DFT results

Q: What does r2SCAN with a full core hole give for an O atom (of a hydroxyl; neighbours Zn at 2.07 Å (which has 5 O), Zn at 2.09 Å (5 O), In at 2.26 Å (7 O); H at 0.988 Å; 0.99 Å from the defect) at interstitial H (charge +1; as a hydroxyl; nearest metals Zn at 2.2 Å, Zn at 2.4 Å, Zn at 2.7 Å, In at 2.7 Å and In at 2.9 Å) in amorphous InGaZnO4 (a-InGaZnO4) (spectral broadening 1 eV, measured ZnO peak used as the energy calibration standard) (remark: such values missed their lab check; a learned potential made the glass)?
A: The onset of the O K-edge absorption (where the cross-section reaches 0.25 Mb) is 533.88 eV, the centroid of the O K-edge absorption (over 528 to 548 eV) is 539.72 eV and the peak energy of the O K-edge absorption (the only peak) is 538.6 eV.